[r2SCAN+rVV10 with HSE06 band edges] Ta3B2(110) contact on gallium phosphate (0001) (remark: this method failed a lab check: a barrier's change between two metals on one substrate): φBn = 1.77 eV, φBp = 4.95 eV
[r2SCAN with HSE06 band edges] W on InP(001) (remark: this method failed a lab check: a barrier's change between two contacts on one III–V crystal; this method failed a lab check: a barrier's change between two nitrides or other such compounds on Si or Ge): φBn = 0.314 eV, φBp = 1.02 eV
[r2SCAN+rVV10 with HSE06 band edges] copper monotelluride (001) contact on lanthanum hafnate (110) (remark: this method failed a lab check: a barrier's change between two metals on one substrate): φBn = 3.68 eV, φBp = 2.23 eV
[r2SCAN with HSE06 band edges] LuSi on Si(111): φBn = 0.405 eV, φBp = 0.714 eV
[r2SCAN+rVV10 with HSE06 band edges] gold(111) bonded to BaO-terminated barium stannate (001) (cubic perovskite structure): φBn = 1.06 eV
[r2SCAN+rVV10 with HSE06 band edges] monolayer antimonene on Ru(0001) (remark: this method failed a lab check: a barrier's change between two contacts, against spectra): φBn = 0.895 eV, φBp = 0.575 eV
[r2SCAN+rVV10 with HSE06 band edges] Ru(0001) on SnO2(101) (rutile structure): φBn = 0.226 eV
[r2SCAN+rVV10 with HSE06 band edges] Ni3Sn4(100) contact on hafnium silicate (101), lattice match 2 (remark: this method failed a lab check: a barrier's change between two metals on one substrate): φBn = 3.67 eV, φBp = 3.62 eV
[r2SCAN with HSE06 band edges] iridium oxide/gallium arsenide (100) Schottky contact (remark: this method failed a lab check: a barrier's change between two contacts on one III–V crystal; this method failed a lab check: a barrier's change between two nitrides or other such compounds on Si or Ge): φBn = 0.973 eV, φBp = 0.253 eV
[r2SCAN+rVV10 with HSE06 band edges] monolayer SnSe2 on VS2 (remark: this method failed a lab check: a barrier's change between two contacts, against spectra): φBn = 0.453 eV, φBp = 0.982 eV
[r2SCAN with HSE06 band edges] holmium/aluminum antimonide (001) Schottky contact (remark: this method failed a lab check: a barrier's change between two contacts on one III–V crystal; this method failed a lab check: a barrier's change between two nitrides or other such compounds on Si or Ge; 4f levels left out): φBn = 0.599 eV, φBp = 0.973 eV
[r2SCAN+rVV10 with HSE06 band edges] tin(100) contact on disilicon dinitride oxide (100) (remark: this method failed a lab check: a barrier's change between two metals on one substrate): φBn = 3.72 eV, φBp = 2.93 eV
[r2SCAN+rVV10 with HSE06 band edges] CaAg(010) contact on Ba2ZnAs2(010) (remark: this method failed a lab check: a barrier's change between two metals on one substrate): φBn = 0.0499 eV, φBp = 1.07 eV
[r2SCAN+rVV10 with HSE06 band edges] osmium(10-10)/ML hafnium diselenide contact (remark: this method failed a lab check: a barrier's change between two contacts, against spectra): φBn = 0.340 eV, φBp = 0.796 eV
[r2SCAN+rVV10 with HSE06 band edges] iridium(111) bonded to barium tungstate (101) (scheelite structure): φBn = 3.20 eV
[r2SCAN+rVV10 with HSE06 band edges] lanthanum dihydride (111) contact on strontium fluoride (111) (remark: this method failed a lab check: a barrier's change between two metals on one substrate): φBn = 1.42 eV, φBp = 7.65 eV